Calculated properties

| compound | space group | case | theory | remark | result |
|---|---|---|---|---|---|
| In2SbBi | R3m | neutral Sb-on-Bi antisite, under +0.8% of biaxial strain in the (0001) plane ({111} on the underlying cubic axes), 28-atom cell | LDA | - | theoretical ε(lowest unoccupied) − ε(highest occupied) 0.000 eV |
| laitakarite (Bi4Se3) | R-3m | neutral Bi vacancy (next to 3 Bi and 3 Se), 28-atom cell | LDA | - | theoretical ε(lowest unoccupied) − ε(highest occupied) 0.000 eV |
| InGa2AlAs4 | Pm | - | PBE+D3(BJ) | - | theoretical ε(lowest unoccupied) − ε(highest occupied) 0.000 eV |
| Zn₃Mg₃Se₅O | R3, #146 | neutral vacant selenium site (Va_Se) (site 2 of 3), supercell size: 24 atoms | HSEsol | - | theoretical ε(lowest unoccupied) − ε(highest occupied) 2.445 eV |
| Sn4GeSeTe4 | Cm | Bi substituting for Sn (site 4 of 4), 1 in 12 | r²SCAN | - | theoretical ε(lowest unoccupied) − ε(highest occupied) 0.000 eV |
| HfZr3Si4S4 | I4mm | - | HSEsol | - | theoretical ε(lowest unoccupied) − ε(highest occupied) 0.000 eV |
| ordered MoS₀.₅Se₁.₅ | P3m1, #156 | indium incorporated on the molybdenum sublattice (In_Mo) (next to 6 Se), 25% In-doped, under -0.75% (0001) epitaxial strain | r²SCAN | - | theoretical ε(lowest unoccupied) − ε(highest occupied) 0.000 eV |
| galena (PbS) | Fm-3m | Se substituting for S, 1 in 16 | PBEsol | - | theoretical ε(lowest unoccupied) − ε(highest occupied) 0.179 eV |
| ordered Sn₀.₂₅Ge₀.₅₆₂₅Si₀.₁₈₇₅ | P3m1, #156 | indium incorporated on the tin sublattice (In_Sn) (site 1 of 4), x_In = 8.33% | PBEsol | - | theoretical ε(lowest unoccupied) − ε(highest occupied) 0.000 eV |
| marcasite-type OsP₂ | - | neutral osmium-on-phosphorus antisite defect (Os_P), supercell size: 24 atoms | HSE06 | doubtful: the moment doesn't fit the electron count, so bands are partly filled on this k-mesh | theoretical ε(lowest unoccupied) − ε(highest occupied) 0.000 eV; total spin magnetic moment of the cell 1.25 Bohr magnetons; highest spin magnetic moment among all atomic sites 0.942 Bohr magnetons |
| SnGe15 | P3m1 | Al substituting for Ge (site 5 of 15), 1 in 45 | PBEsol | - | theoretical ε(lowest unoccupied) − ε(highest occupied) 0.000 eV |
| Cd₆S₃SeTe₂ | P3m1, #156 | - | LDA | - | theoretical ε(lowest unoccupied) − ε(highest occupied) 0.000 eV |